DFT results

With r2SCAN+D4, we obtain for 1T-PtSe₂ (space group P3̄m1, no. 164) a magnetic moment of 0.00 μB per atom.
Calculations on BaCo₂V₂O₈ (space group I4₁/acd, no. 142) with r2SCAN+U yield a magnetic moment of 0.00 μB per atom.
With DFT (r2SCAN), we obtain for Sr₂RhHfO₆ (space group P2₁/c, no. 14) a magnetic moment of 0.10 μB per atom.
Calculations on Ba₃(PSe₄)(PO₄) (space group P1̄, no. 2) with DFT (r2SCAN) yield a magnetic moment of 0.00 μB per atom.
With DFT (r2SCAN), we obtain for Ti₁₉O₃₀ (space group P1, no. 1) (remark: the magnetic order is undecided) a magnetic moment of 0.02 μB per atom.
Calculations on ziesite (Cu₂V₂O₇) with r2SCAN+U+rVV10 yield a magnetic moment of 0.00 μB per atom.
Calculations on LiCdVO₄ (space group Cmcm, no. 63) with DFT (r2SCAN) yield a magnetic moment of 0.00 μB per atom.
With r2SCAN+rVV10, we obtain for U₈CuSb₈Te₇ (space group I4mm, no. 107) a magnetic moment of 0.93 μB per atom.